When TiCo3Al2 (No. 123) is calculated with DFT (PBEsol), the bulk modulus K is 188 GPa.

When In4Ga2Te3Se3 (No. 8) is calculated with PET-OMat-S+D3(BJ) (machine-learned potential), the bulk modulus K is 27 GPa.

We ran MEAM (force field) on Mn2Fe2Co3 (I4/mmm) and found that its bulk modulus K is 177 GPa.

When WRh3Al2 (P4/mmm) is calculated with PET-OMat-S (machine-learned potential), the bulk modulus K is 225 GPa.